{"compound": "TiN(111) bearing a full monolayer of O on the next N sites, one third of them capped with H, vs. amorphous SiO2 at 4.1 OH/nm²", "system": "initial uptake of HfCl4 after the inhibitor (dimethylamino)trimethylsilane (100 Pa; a full layer wherever it stays), precursor at 10 Pa", "method": "transition-state theory on r²SCAN+rVV10 (no better than guessing on published processes)", "remark": "this method missed its lab check on sticking probabilities; first steps on ideal surfaces, not a film's selectivity; one patch of a glass that a learned potential made; the slab has a lower form; this approach missed its lab check on selectivity; uptake on SiO2 may be too high; uptake on oxidised TiN is rough", "log10 of the uptake rate on oxidised TiN over that on SiO2 at 150 °C": 13.7, "log10 of the uptake rate on oxidised TiN over that on SiO2 at 250 °C": 12.0}